Simulation summary

formula; space group; case; functional; remark; result
Hf3TaAl2C2; P3m1; -; TASK; -; density of states within about 0.4 eV of the Fermi level 0.283 states/eV per atom
Sr5N2Se2; C2/m; (100) surface, 11.5 Å film; GGA-PBEsol; -; electron affinity 2.48 eV
AgCu₂AsSe₄; Fmm2; -; rVV10; -; density of states within about 0.4 eV of the Fermi level 0.443 states/eV per atom
Ba₂LaRuS₃O₃; Fmm2; -; GGA-PBEsol; -; net moment 0.20 μB/atom
TaFeAs; Pnma; vanadium substitutional on tantalum, on 1 of 8 sublattice sites; HSE; -; substitution energy 0.26 eV
ScZrS; P4/nmm; In substituting for Sc, 1 in 8; GGA-PBEsol; -; density of states within about 0.4 eV of the Fermi level 0.744 states/eV per atom
OsAlO₄; P2₁/c; -; DFT-LDA; -; net moment 0.08 μB/atom
TiFePt2; I4/mmm; -; PET-OMat-S (machine-learned potential); -; "shear modulus (Hill average) 97.44 GPa; Young's modulus (Hill average) 243.2 GPa; elastic constant C11 230.5 GPa; elastic constant C12 128.3 GPa; elastic constant C13 107.8 GPa; elastic constant C33 301.9 GPa"
Ba₃Pd₇In₂ (1 0 0) surface; C2/m; slab thickness = 14.0 Å; r2SCAN+SOC; -; density of states within about 0.2 eV of the Fermi level 0.478 states/eV per atom
CuMn4GaSe8; I-4m2; neutral Se vacancy (next to 1 Ga and 3 Mn), 28-atom cell, from the pure elements; GGA-PBEsol; -; defect formation energy 1.98 eV
Zr2S3Se; -; Cl substituting for S (site 1 of 3) in a sheet, 1 in 18; optPBE-vdW; doubtful; work function 5.20 eV
Sc₅Co₄Ga; P4/mmm; -; PET-OMat-S (machine-learned potential); -; energy of formation -0.42 eV/atom
Zr7Te; Fm-3m; Br substituting for Te, 1 in 4; r2SCAN-L; doubtful: it includes the strain energy of another functional's geometry; substitution energy 1.93 eV
alpha-Nb₂C; Pnma; -; HSE; -; density of states within about 0.4 eV of the Fermi level 0.222 states/eV per atom
Nb3Mo4; R-3; W substituting for Nb, 1 in 12; GGA-PBEsol; -; substitution energy 0.09 eV
HfZr2Co3; P-3m1; -; GGA-PBEsol; doubtful; "density of states within about 0.4 eV of the Fermi level 0.999 states/eV per atom; spin polarisation near the Fermi level -2.84 %"
Mn₃Cr₂Fe₃Co₃Si₅; R3m; -; DFT-LDA; doubtful; net moment 0.51 μB/atom
ordered Rb₂S₀.₅Te₀.₅; R3̄m; -; GGA-PBEsol; -; volume 43.5 Å³/atom
CaZrFe₄Si₄; P4/mmm; V_Si× (4-fold site), 40-atom supercell, elemental reference states; HSE; doubtful: it includes the strain energy of another functional's geometry; defect formation energy 0.06 eV
MoVS₂Se₂; P6̄m2; Sb_Mo, on 1 of 4 sublattice sites; PBEsol+DMFT; -; "largest lasting moment of a d shell in the paramagnet 0.666 μB; largest instantaneous moment of a d shell 1.892 μB"
IrCoGe₂ (1 1 0) surface; P4/mmm; slab thickness = 8.2 Å; vdW-DF2; -; work function 4.98 eV
KScSe2; P-3m1; (10-10) surface, 13.6 Å film; LAK; -; ionization energy 5.28 eV
TaRhNiZn (1 0 0) surface; I4̄m2; slab thickness = 3.9 Å; HSE; -; density of states within about 0.2 eV of the Fermi level 0.399 states/eV per atom
W3MoC2; P2/m; neutral C vacancy (site 3 of 4), 36-atom cell; r²SCAN; -; "mean outward shift of the defect site's first shell of neighbours -0.056 Å; largest shift of a host atom 0.072 Å"